amorphous SiO2 with 4.1 OH/nm², reaction O-H* + Ni(dmap)2 → O-Ni(dmap)* + Hdmap (Ni(dmap)2 = bis(1-dimethylamino-2-propoxo)nickel) at a full inhibitor layer of (dimethylamino)trimethylsilane (bound by SiMe3(NMe2) + H* → SiC3H9* + C2H7N; 2.8 per nm²), in-plane cell area 1.45 nm², pressure of the gas 10 Pa; transition-state theory on rev-vdW-DF2//r2SCAN+rVV10 (remark: not checked against measurements; crowded by its periodic images; from a constrained structure, not a true saddle; its electronic state is in doubt; one patch of a glass that a learned potential made; the slab has a lower form; with estimated vibrations); log k (base 10, k in s⁻¹) for the surface reaction from the adsorbed state at 250 °C -23.8
aminated monoclinic HfO2(001) with 3.8 × 10¹⁴ cm⁻² bridging NH2 and 3.8 × 10¹⁴ cm⁻² bridging OH, reaction O-H* + MoO2Cl2 → O-MoO2Cl* + HCl at a full inhibitor layer of aniline (bound by aniline + NH2* → C6H6N* + NH3; 3.8 per nm²), in-plane cell area 1.06 nm², pressure of the gas 10 Pa; transition-state theory on optB88-vdW//r2SCAN+rVV10 (remark: not checked against measurements; from a constrained structure, not a true saddle; the slab has a lower form; with estimated vibrations); log k (base 10, k in s⁻¹) for the surface reaction from the adsorbed state at 400 °C -1.4
amorphous WO3 with 4.1 OH/nm² (model of the native oxide on W), reaction O-[C5H13O2Si]* + HfCl4 → O-HfCl3* + [C5H13O2Si]Cl at a full inhibitor layer of trimethoxy(propyl)silane (bound by Si(nPr)(OMe)3 + H* → SiC5H13O2* + CH4O; 2.0 per nm²), in-plane cell area 1.46 nm², pressure of the gas 10 Pa; transition-state theory on optB88-vdW//r2SCAN+rVV10 (remark: not checked against measurements; from a constrained structure, not a true saddle; one patch of a glass that a learned potential made; with estimated vibrations); log k (base 10, k in s⁻¹) for the surface reaction from the adsorbed state at 250 °C -11.8
amorphous Al2O3 with 7.2 OH/nm², reaction MoCl5 → MoCl4* + Cl* at a full inhibitor layer of phenylphosphonic acid (bound by PhPO3H2 + OH* → PC6H6O3* + H2O; 3.6 per nm²), less one molecule per cell,, in-plane cell area 1.11 nm², pressure of the gas 10 Pa; transition-state theory on rev-vdW-DF2//r2SCAN+rVV10 (remark: not checked against measurements; an unconfirmed saddle; one patch of a glass that a learned potential made; the reference layer relaxed to a lower form; the slab has a lower form; with estimated vibrations); log k (base 10, k in s⁻¹) for the surface reaction from the adsorbed state at 400 °C -2.7
non-crystalline RuO2 skin on Ru(0001) carrying 3.8 OH groups per nm² (native oxide of ruthenium, modelled), reaction MoCl5 → MoCl4* + Cl* at a full inhibitor layer of aniline (bound by aniline + OH* → C6H6N* + H2O; 3.8 per nm²), in-plane cell area 1.57 nm², pressure of the gas 10 Pa; transition-state theory on optB88-vdW//r2SCAN+rVV10 (remark: not checked against measurements; from a constrained structure, not a true saddle; its electronic state is in doubt; one patch of a glass that a learned potential made; the adsorbed precursor is ionized, so this holds only at about one per cell; the top may be a constrained point on the way into the layer; with estimated vibrations); log k (base 10, k in s⁻¹) for the surface reaction from the adsorbed state at 400 °C 4.1
TiN(100) (clean surface), reaction [C5H7O2]* + Mo(CO)6 → [C5H7O2]Mo(CO)5* + CO at a full inhibitor layer of acetylacetone (enol) (bound by Hacac → C5H7O2* + ½ H2; 3.4 per nm²), in-plane cell area 1.78 nm², pressure of the gas 10 Pa; transition-state theory on rev-vdW-DF2//r2SCAN+rVV10 (remark: not checked against measurements; from a constrained structure, not a true saddle; its electronic state is in doubt; with estimated vibrations); log k (base 10, k in s⁻¹) for the surface reaction from the adsorbed state at 250 °C -30.4
clean W(110) surface, reaction [C4H9S]* + SiH2(NEt2)2 → NEt2* + [C4H9S]SiH2(NEt2) (SiH2(NEt2)2 = bis(diethylamino)silane) at a full inhibitor layer of butanethiol (bound by BuSH → C4H9S* + ½ H2; 6.1 per nm²), less one molecule per cell,, in-plane cell area 1.48 nm², pressure of the gas 10 Pa; transition-state theory on rev-vdW-DF2//r2SCAN+rVV10 (remark: not checked against measurements; from a constrained structure, not a true saddle; the reference layer relaxed to a lower form; with estimated vibrations); log k (base 10, k in s⁻¹) for the surface reaction from the adsorbed state at 250 °C -32.3
bare Cu(111), reaction Ru(tmm)(CO)3 → Ru(tmm)(CO)2* + CO* (Ru(tmm)(CO)3 = tricarbonyl(trimethylenemethane)ruthenium) at a full inhibitor layer of octylphosphonic acid (bound by OctPO3H2 → PC8H18O3* + ½ H2; 5.4 per nm²), less one molecule per cell,, 1.48 nm² cell, gas at 10 Pa; transition-state theory on optB88-vdW//r2SCAN+rVV10 (remark: not checked against measurements; a structure isn't fully relaxed; a surface atom is drawn up, over an unknown barrier; from a constrained structure, not a true saddle; the inhibitors move aside, over an unknown barrier; the reference layer relaxed to a lower form; with estimated vibrations); log k (base 10, k in s⁻¹) for the surface reaction from the adsorbed state at 250 °C -22.9
a-Si3N4 slab terminated by NH2 (4.3 nm⁻²) and NH (4.3 nm⁻²), reaction Mo(CO)6 → MoC6O6(NH2)* (in which the surface's Si-N bond parts, with what it took from the surface in brackets) at a full inhibitor layer of octylphosphonic acid (bound by OctPO3H2 + NH2* → PC8H18O3* + NH3; 4.3 per nm²), less one molecule per cell,, in-plane cell area 1.16 nm², pressure of the gas 10 Pa; transition-state theory on rev-vdW-DF2//r2SCAN+rVV10 (remark: not checked against measurements; from a constrained structure, not a true saddle; its edge-sharing tetrahedra may be unusually reactive; one patch of a glass that a learned potential made; the reference layer relaxed to a lower form; the slab has a lower form; with estimated vibrations); log k (base 10, k in s⁻¹) for the surface reaction from the adsorbed state at 250 °C -30.4
bare Ru(0001), reaction Ru(tmm)(CO)3 → C7H5O3Ru* + H* (by C-H scission; Ru(tmm)(CO)3 = tricarbonyl(trimethylenemethane)ruthenium) at a full inhibitor layer of diethyl disulfide (bound by Et2S2 → 2 C2H5S*; 2.5 per nm²), 1.57 nm² cell, gas at 10 Pa; transition-state theory on optB88-vdW//r2SCAN+rVV10 (remark: not checked against measurements; an unconfirmed saddle; the inhibitors move aside, over an unknown barrier; with estimated vibrations); log k (base 10, k in s⁻¹) for the surface reaction from the adsorbed state at 250 °C 3.7
hexagonal-phase La2O3(0001) hydroxylated to 10.0 OH groups/nm², reaction Ru(EtCp)2 → Ru(EtCp)* + EtCp* (Ru(EtCp)2 = bis(ethylcyclopentadienyl)ruthenium), in-plane cell area 1.20 nm², pressure of the gas 10 Pa; transition-state theory on HSE06-D3(BJ)//r2SCAN+rVV10 (remark: r2SCAN+rVV10 missed its lab check on sticking probabilities; crowded by its periodic images; the saddle covers only part of the step; the slab has a lower form; the surface has many forms, and lower ones may exist; with estimated vibrations); log k (base 10, k in s⁻¹) for the surface reaction from the adsorbed state at 250 °C -15.9
clean Mo(110) surface, reaction [C12H28NSi]* + MoO2Cl2 → Cl* + [C12H28NSi]MoO2Cl* at a full inhibitor layer of (dimethylamino)dimethyl(octyl)silane (bound by SiMe2(nOct)(NMe2) → SiC12H28N* + ½ H2; 2.6 per nm²), in-plane cell area 1.54 nm², pressure of the gas 10 Pa; transition-state theory on optB88-vdW//r2SCAN+rVV10 (remark: not checked against measurements; from a constrained structure, not a true saddle; the adsorbed precursor is ionized, so this holds only at about one per cell; the top may be a constrained point on the way into the layer; with estimated vibrations); log k (base 10, k in s⁻¹) for the surface reaction from the adsorbed state at 400 °C 0.0
hydroxylated rutile SnO2(110) with terminal and bridging OH at 4.7 and 4.7 per nm² respectively, reaction O-H* + HfCl4 → O-HfCl3* + HCl at a full inhibitor layer of (dimethylamino)trimethylsilane (bound by SiMe3(NMe2) + H* → SiC3H9* + C2H7N; 2.3 per nm²), in-plane cell area 1.29 nm², pressure of the gas 10 Pa; transition-state theory on rev-vdW-DF2//r2SCAN+rVV10 (remark: not checked against measurements; from a constrained structure, not a true saddle; sensitive to the slab's thickness; with estimated vibrations); log k (base 10, k in s⁻¹) for the surface reaction from the adsorbed state at 250 °C -6.6
wurtzite CoO(0001) with 5.7 bridging OH per nm² (a model of cobalt's native oxide), reaction Mo(cht)(CO)3 → Mo(cht)(CO)2* + CO (Mo(cht)(CO)3 = tricarbonyl(cycloheptatriene)molybdenum), 1.40 nm² cell, gas at 10 Pa; transition-state theory on HSE06-D3(BJ)//r2SCAN+rVV10 (remark: r2SCAN+rVV10 missed its lab check on sticking probabilities; an approximate top, which may be no true saddle; includes a rearrangement of the surface; the adsorbed molecule has a nearly broken bond; the saddle may be that of another motion); log k (base 10, k in s⁻¹) for the surface reaction from the adsorbed state at 250 °C -6.1
Cl-passivated Si(100)-2×1 with each dimer atom bonded to one Cl, reaction Cl* + Si3H8 → SiH3* + SiH2(SiH3)Cl, in-plane cell area 1.18 nm², pressure of the gas 10 Pa; transition-state theory on ωB97M-V//r2SCAN+rVV10 (remark: r2SCAN+rVV10 missed its lab check on sticking probabilities; a higher saddle may lie on the way; a lower path may exist; other bonds change too; the saddle covers only part of the step); log k (base 10, k in s⁻¹) for the surface reaction from the adsorbed state at 250 °C -4.2
4H-SiC(0001) slab with every top-layer silicon atom terminated by one hydrogen atom, reaction Si-H* + Hf(MeCp)2Me(OMe) → Si-Me* + HfH(MeCp)2(OMe) (Hf(MeCp)2Me(OMe) = methoxo(methyl)bis(methylcyclopentadienyl)hafnium), in-plane cell area 0.98 nm², pressure of the gas 10 Pa; transition-state theory on optB88-vdW//r2SCAN+rVV10 (remark: r2SCAN+rVV10 missed its lab check on sticking probabilities; a lower path may exist; on the hexagonally stacked one of this polytype's two terraces; with estimated vibrations); log k (base 10, k in s⁻¹) for the surface reaction from the adsorbed state at 250 °C -14.9